Computed values

AlCuSeS [I2₁2₁2₁, #24] / r2SCAN / energy of the cheapest swap of two unlike atoms: 1.33 eV
In₂SiSe [I-42d, #122], elements: metals / r2SCAN+rVV10 / energy of the cheapest swap of two unlike atoms: 1.35 eV
L12 Ni₃Co [Pm-3m, #221] / r2SCAN / energy of the cheapest swap of two unlike atoms: -0.11 eV
GaY₃Te₂ [Immm, #71] / r2SCAN / energy of the cheapest swap of two unlike atoms: 0.47 eV
Sc3Mn4Ge4 [Immm] / r2SCAN / energy of the cheapest swap of two unlike atoms: 1.98 eV
Co2MnAl [Fm-3m] / r2SCAN / energy of the cheapest swap of two unlike atoms: 0.04 eV
LaMgNi2Ge2 [P-3m1] / r2SCAN / energy of the cheapest swap of two unlike atoms: 1.11 eV
Sc3AsTe3 [I4132], elements: metals / r2SCAN+rVV10 / energy of the cheapest swap of two unlike atoms: 1.05 eV
Ga4Sb3N [P-43m] / r2SCAN / energy of the cheapest swap of two unlike atoms: 0.74 eV
CoSc₃Ge₂ [Pnma, #62] / r2SCAN / energy of the cheapest swap of two unlike atoms: 1.59 eV
Cu₃SbSe₄ [I-42m, #121] / r2SCAN / energy of the cheapest swap of two unlike atoms: 1.40 eV
SrZn2P2 [P-3m1] / r2SCAN / energy of the cheapest swap of two unlike atoms: 3.91 eV
ScNi3 [Pm-3m] / r2SCAN / energy of the cheapest swap of two unlike atoms: 2.15 eV
ScLaSi [I4/mmm, #139] / r2SCAN / energy of the cheapest swap of two unlike atoms: 1.65 eV
AlSiTe₃ [P-31m, #162], elements: metals / r2SCAN+rVV10 / energy of the cheapest swap of two unlike atoms: 1.42 eV
CuYTe₂ [P2/m, #10] / r2SCAN+rVV10 (remark: another defect is cheaper) / energy of the cheapest swap of two unlike atoms: 1.89 eV
AgCuGeSe3 [Cc] / r2SCAN / energy of the cheapest swap of two unlike atoms: 0.12 eV
SnAg₂BaS₄ [I222, #23] / r2SCAN+rVV10 / energy of the cheapest swap of two unlike atoms: 1.25 eV
Zn5Te4Se [P3m1] / r2SCAN+rVV10 (remark: another defect is cheaper) / energy of the cheapest swap of two unlike atoms: 4.23 eV
Pt₂FeTi [I4/mmm, #139] / r2SCAN / energy of the cheapest swap of two unlike atoms: 0.86 eV
MoLu₂O₆ [C2/c, #15] / HSE06 / energy of the cheapest swap of two unlike atoms: 2.53 eV
AlTm₂Si₂ [Immm, #71] / r2SCAN / energy of the cheapest swap of two unlike atoms: 1.22 eV
FeTa₈ [I4/mmm, #139] / r2SCAN / energy of the cheapest swap of two unlike atoms: 0.36 eV
MoGeSi [P4/nmm, #129] / r2SCAN / energy of the cheapest swap of two unlike atoms: 0.59 eV
Ag₂SiTe₃ [Imm2, #44] / r2SCAN+rVV10 / energy of the cheapest swap of two unlike atoms: 1.06 eV
MgSnB₂O₆ [R-3, #148] / r2SCAN+U / energy of the cheapest swap of two unlike atoms: 1.79 eV
CdSb-type zinc monoarsenide / r2SCAN+rVV10 / energy of the cheapest swap of two unlike atoms: 2.27 eV
Ga₄Co₅Mn [P4/mmm, #123] / r2SCAN / energy of the cheapest swap of two unlike atoms: 0.06 eV
Al₄FeY [Pmma, #51] / r2SCAN / energy of the cheapest swap of two unlike atoms: 1.44 eV
InZn₂CuSe₄ [I-42m, #121] / r2SCAN / energy of the cheapest swap of two unlike atoms: 0.21 eV
MgPr₂Ge₂ [P4/mbm, #127] / r2SCAN / energy of the cheapest swap of two unlike atoms: 2.29 eV
ordered Mg₀.₅Cd₀.₅SnP₂ [I-4, #82] / HSE06 / energy of the cheapest swap of two unlike atoms: 0.01 eV